Computed values

At the HSE06 level, the (101) surface of Ta2NbAl2 (space group P4/mbm) (12.4 Å film) shows an electronic DOS in a window of about ±0.2 eV centered on the Fermi energy of 0.351 states/eV per atom.
At the r²SCAN+D3(BJ) level, trigonal Sc2CF2 (space group P-3m1) shows a formation energy from the elements of -2.75 eV per atom.
According to PBEsol, neutral antisite rhodium on the palladium sublattice (Rh_Pd) in tetragonal RhPd2Cu5 (space group I4/mmm) (32-atom cell) has an electronic DOS in a window of about ±0.4 eV centered on the Fermi energy of 0.982 states/eV per atom.
According to PET-OMat-S (machine-learned potential), a neutral tin self-interstitial (Sn_i) in cubic Sc6Sn2N (space group Fm-3m) (36-atom cell, from the pure elements) has an E_f of 2.61 eV.
At the r²SCAN+D3(BJ) level, an ultrathin sheet of trigonal GeSeTe (space group P3m1) (4 layers) shows an electronic DOS in a window of about ±0.2 eV centered on the Fermi energy of 0.519 states/eV per atom.
At the r²SCAN+rVV10 level, rhombohedral SrLaTeSe (space group R3m) shows a mean atomic volume of 31.9 Å³/atom.
At the LDA level, orthorhombic V2HfMoO8 (space group Cmm2) shows an electronic DOS in a window of about ±0.4 eV centered on the Fermi energy of 0.495 states/eV per atom, a spin polarisation in the vicinity of the Fermi level of 24.11 % and a highest spin magnetic moment among all atomic sites of 1.112 μ_B.
At the B1WC level, BaSrPt2Te2 (space group Imm2) (remark: doubtful: it includes the strain energy of another functional's geometry) shows an energy relative to the composition-weighted average of BaPtTe and SrPtTe in their P63/mmc forms of 7.593 meV/atom.
According to HSE06, a substitutional antimony impurity at the tin site (Sb_Sn) (next to 5 S and 1 Te) in monoclinic ordered SnS1.5Se0.25Te0.25 (space group Cm) (1 in 8) (remark: doubtful: it includes the strain energy of another functional's geometry) has a substitution energy E_sub of 1.02 eV.
At the r²SCAN level, monoclinic Sn5GeSe6 (space group C2/m) shows a unit-cell edge length a of 7.305 Å, a unit cell dimension b of 12.63 Å and a unit-cell parameter c of 7.294 Å.
At the r²SCAN level, the (100) surface of RhCu5 (space group Cmmm) (3.7 Å film) shows a specific surface energy of 1.89 J/m².
At the LDA level, Na substituting for Ti in ZrTiSe4 (space group P2/m) (12.5% Na) shows an electronic DOS in a window of about ±0.4 eV centered on the Fermi energy of 0.277 states/eV per atom.